## tetragonal Co3MoTi4 (P4/mmm, no. 123)
LAK results
remark: doubtful: it includes the strain energy of another functional's geometry
heat of formation: -0.1 eV atom⁻¹

## Sn2ZnSb2 (P3m1)
optB88-vdW results
heat of formation: 0.1 eV atom⁻¹

## rhombohedral Cd3MgS2Se2 (R3m, no. 160)
DFT-HSE06 results
heat of formation: -0.9 eV atom⁻¹

## rhombohedral CaB2GeO6 (R-3, no. 148)
SCAN results
remark: doubtful: it includes the strain energy of another functional's geometry
heat of formation: -2.7 eV atom⁻¹

## Sr2Ti2SnO8 (C2/m)
DFT-PBEsol results
heat of formation: -2.8 eV atom⁻¹

## Co2PtFe8 (C2/m)
MACE-MPA-0 (machine-learned potential) results
heat of formation: 0.0 eV atom⁻¹

## rhombohedral Pd2LaCd (R-3m, no. 166)
vdW-DF-cx results
remark: doubtful: it includes the strain energy of another functional's geometry
heat of formation: -0.6 eV atom⁻¹

## tetragonal HgZnCuBTe4 (I-4, no. 82)
WC results
remark: doubtful: it includes the strain energy of another functional's geometry
heat of formation: -0.1 eV atom⁻¹